K2SrCdNiS4 (Cm) / BEEF-vdW (remark: doubtful: it includes the strain energy of another functional's geometry) / mixing enthalpy with respect to C2/m K₂SrCd₂S₄ and C2/m K₂SrNi₂S₄: 41.65 meV/atom